Calculated properties

Cd3Te2Cl2 (space group I213)
functional: mBEEF
cell volume per atom: 32.0 Å³ per atom

L11 AuCu
functional: EAM (force field)
remark: doubtful: it relaxed to a cell whose proportions differ from the given one's by over 8%
total energy with respect to the I41/amd structure: 29.42 meV/atom